Simulation summary

Compound, Space group, System, Theory, Result, measured
CdS, P63mc, -, r2SCAN, density 4.711 g/cm³; mean nearest-neighbor separation 2.547 Å; unit cell dimension a 4.162 Å; length of lattice vector c 27.16 Å; mean Cd-site bond distance (CN = 4) 2.548 Å, "CdS (greenockite, P63mc): density = 4.8 g/cm³ (specific gravity of mineral)"
PbSb2Te4, I-4m2, -, PBE, density 6.473 g/cm³; mean nearest-neighbor separation 3.071 Å; unit cell dimension a 6.260 Å; length of lattice vector c 12.59 Å; mean Sb-site bond distance (CN = 6) 3.108 Å, -
NbMo3C2N2, Pmm2, -, PBEsol, density 8.819 g/cm³; mean nearest-neighbor separation 2.170 Å; unit cell dimension a 2.898 Å; b lattice parameter 5.614 Å; length of lattice vector c 5.009 Å; mean Mo-site bond distance (CN = 6) 2.176 Å, -
GeInSb3S7, P3m1, -, rVV10, density 4.473 g/cm³; mean nearest-neighbor separation 2.706 Å; unit cell dimension a 3.941 Å; length of lattice vector c 21.45 Å; mean In-site bond distance (CN = 6) 2.727 Å, -
cubic MnTi2O4, -, uniaxial strain ∥ [001]: +3%, PBEsol, density 4.679 g/cm³; mean nearest-neighbor separation 1.998 Å; shortest bond length from Mn to its first coordination sphere 1.982 Å; longest Mn–X distance (X = first-shell neighbor) 1.982 Å; mean strain normal to the load axis -1.239 %, "unstrained MnTi2O4 (spinel, Fd-3m): density = 4.37 g/cm³ (pycnometry)"
NbTiSi4, C2/m, -, LDA, density 4.981 g/cm³; mean nearest-neighbor separation 2.474 Å; unit cell dimension a 13.55 Å; b lattice parameter 3.497 Å; length of lattice vector c 7.122 Å; angle between the a and c axes of the conventional cell 90.07 deg, -
Hg2SeTe, R-3m, -, PBEsol, density 10.08 g/cm³; mean nearest-neighbor separation 2.898 Å; unit cell dimension a 4.130 Å; length of lattice vector c 20.34 Å; mean Hg-site bond distance (CN = 6) 2.926 Å, -
TiTe2, Pa-3, -, r2SCAN, density 6.055 g/cm³; mean nearest-neighbor separation 2.878 Å; unit cell dimension a 6.927 Å; mean Ti-site bond distance (CN = 6) 2.883 Å, "TiTe2 (CdI2 type, P-3m1): density = 6.26 g/cm³ (X-ray diffraction)"
Zn3P2, Pn-3m, -, r2SCAN, density 4.760 g/cm³; mean nearest-neighbor separation 2.445 Å; unit cell dimension a 5.647 Å; mean P-site bond distance (CN = 6) 2.445 Å, "Zn3P2 (tetragonal, P42/nmc): density = 4.55 g/cm³ (286 K)"
NbMoCo4, F-43m, under biaxial strain of -1.2% in the (001) plane, PBEsol, density 10.01 g/cm³; mean nearest-neighbor separation 2.429 Å; shortest bond length from Nb to its first coordination sphere 2.703 Å; longest Nb–X distance (X = first-shell neighbor) 2.839 Å; (001) out-of-plane strain 1.243 %, -
Pt2MgCoO4, P2/m, -, PBEsol, density 10.62 g/cm³; mean nearest-neighbor separation 1.913 Å; unit cell dimension a 4.947 Å; b lattice parameter 2.839 Å; length of lattice vector c 6.213 Å; angle between the a and c axes of the conventional cell 105.6 deg, -
Ag4SrP2, R-3m, -, PBEsol, density 7.238 g/cm³; mean nearest-neighbor separation 2.659 Å; unit cell dimension a 4.417 Å; length of lattice vector c 23.67 Å; mean first-shell distance at the Ag site 2.782 Å, -